DFT results

| Formula | Case | Method | Remark | E_em for hole capture at q = -1 (vertical, if radiative) [eV] |
|---|---|---|---|---|
| baddeleyite-type HfO₂ | Si incorporated on the Hf sublattice, spin state with total moment 0 μB for defect charge 0 and 1 μB for defect charge -1, metastable form of the defect at charge 0 | DD-r²SCAN | the host also self-traps holes; such values missed their lab check | 2.87 |